RPBE predicts that a neutral Pd vacancy in CoPdTe₄ (P2/m, #10) (24 atoms per supercell) has a DOS within ~0.4 eV of E_F of 0.510 states/eV per atom.

PBEsol predicts that Fe₃Co₃IrIn (Pmmm, #47) has a DOS within ~0.4 eV of E_F of 0.732 states/eV per atom, an electron spin polarization in an energy window around E_F of -38.76 %, a maximum site-projected spin moment of 2.866 Bohr magnetons and an E_mix (ref. Fe₃Ir₄In and Fe₃Co₄In, both Pmmm) of -20.87 meV per atom.